DFT results

Task: estimate the r2SCAN ΔSCF on r2SCAN+rVV10 geometries result for an O atom (bonded to H and C) of intact adsorbed acetic acid on bare InP(110) (coverage 0.68 per nm²) (remark: its lab check passed, but had no case like this; less sure, as electrons probably drifted into a level that the hole pulls down).
Answer: O 1s BE (vs. E_vac of the adsorbate-free surface, one-point calibration to experiment) 538.78 eV